First-principles data

amorphous In-Zn oxide (In:Zn = 1:1), In atom (bonded to 5 O; 2.51 Å from the defect) at interstitial H (charge -1; as H on metal; nearest metals In at 1.8 Å, Zn at 1.9 Å, In at 2.5 Å, In at 2.8 Å and Zn at 2.8 Å)
functional: HSE06 on r2SCAN geometries
remark: such values missed their lab check, which had only other elements; a learned potential made the glass; usually not the lowest form at this charge
¹¹⁵In quadrupolar coupling constant C_Q: 123 MHz

4H-SiC, O-O pair (O_C–O_C), 4H polytype, charge +1, spin 1/2, on the hexagonal site of C and the hexagonal site of C, about C1 symmetry, nucleus: Si with 4 C at 1.87 to 1.88 Å, 3.01 Å from the atom with the most spin
functional: PBEsol on HSE06 geometries
remark: this charge is never the stable one; the isotropic part lacks core polarization
²⁹Si isotropic hyperfine coupling constant: -32.4 MHz
²⁹Si dipolar hyperfine coupling T (A∥ = a_iso + 2T): -3.28 MHz

amorphous In-Zn oxide (In:Zn = 1:3), Zn atom (neighbours O at 1.97, 1.98 and 1.99 Å; H at 1.63 Å; nearest metal Zn at 2.87 Å; 1.63 Å from the defect) at interstitial H (charge -1; as H on metal; nearest metals Zn at 1.6 Å, Zn at 1.7 Å, Zn at 2.6 Å, Zn at 2.6 Å and Zn at 2.8 Å)
functional: HSE06 ΔSCF on r2SCAN geometries
remark: not checked against measurements; a learned potential made the glass; usually not the lowest form at this charge; includes a lasting rearrangement of the glass; without the cell's charged background, about 0.2 eV higher per unit of positive charge
core-electron binding energy shift ΔCEBE of Zn 2p from the Zn mean in the defect-free film: 0.32 eV

amorphous phase of InGaZnO₄ (3 K/ps quench), O atom (bonded to 2 In, 1 Ga and 1 Zn; 3.27 Å from the defect) at an O vacancy holding one H (charge -1; as H on metal; the missing O was bonded to 1 Ga and 3 Zn; nearest metals Zn at 2.0 Å, Ga at 2.0 Å, In at 2.1 Å, Zn at 2.8 Å and Ga at 2.9 Å)
functional: HSE06 on r2SCAN geometries
remark: such values missed their lab check; a learned potential made the glass; metals trap two of the electrons, and in HSE06 such forms are almost never as stable as charge +1
¹⁷O C_Q: 3.94 MHz

elementary step Mo(CO)₂* → Mo(CO)* + CO* on Mo(110) at an N precoverage of 10.7 nm⁻², slab cell with a surface area of 1.12 nm²
functional: rev-vdW-DF2
remark: this method puts whole depositions too far uphill; the surface itself rearranges; the layer has a lower arrangement that the search missed
reaction energy relative to isolated adsorbed species, without coadsorbate interactions: -0.49 eV

strained Si₀.₇₅Ge₀.₂₅(001)-(2×1):Cl, lattice-matched in plane to Si (strain −1.0%), reaction GeH4(g) + Cl* → H* + GeH3Cl(g) (exchange with a surface group; the two bonds swap partners) at a surface Si atom, in-plane supercell area 2.36 nm²
functional: rev-vdW-DF2//r2SCAN+rVV10
remark: not checked against measurements; one random arrangement of the alloy
energy barrier measured from the adsorbed state: 1.46 eV
apparent activation energy (TS relative to the separated reactants): 1.35 eV
activation energy of the reverse reaction starting from the adsorbed products: 1.12 eV
overall barrier height, largest energy difference between any state and a later, higher one, counting desorption: 1.46 eV

amorphous In-Ga oxide (In:Ga = 2:1), metal atom (of those within 4 Å) whose 1s level changes most at interstitial H (charge +1)
functional: HSE06 ΔSCF on r2SCAN geometries
remark: not checked against measurements; a learned potential made the glass; some sites include a lasting rearrangement of the glass
In 3d binding energy shift scatter (1σ, 6 sites where the selected atom is In): 0.25 eV

tricarbonyl(1,3-cyclohexadiene)ruthenium adsorbed on Si(100)-(2×1), with one Cl on each dimer atom, undissociated, 0.85 molecules/nm²
functional: r2SCAN+rVV10
shortest nonbonded distance from Ru of the adsorbed species to Cl of the substrate surface: 3.75 Å